First-principles data

crystal; space group; case; method; result
Bi2In4S9(101) slab; No. 11; top layer Bi, then S, from the bulk band edges; r2SCAN+rVV10; electron affinity (EA) 3.4 eV
PtSi3As2; No. 1; O on the As site, at (0.94, 0.56, 0.59), Wyckoff 1a; r2SCAN with HSE06 band edges; "unpaired-spin count for q = +1 0.00; unpaired-spin count for q = 0 1; unpaired-spin count for q = -1 0.00"
In2TeO6; P321; neutral Te vacancy, site 2d at 1/3 2/3 0.49, Te-rich; r2SCAN; total magnetic moment change ΔM 0.0 Bohr magnetons
CoRh4Ga3; Pmmm; (001) surface, ending in RhGa over Rh; r2SCAN; work function Φ 4.8 eV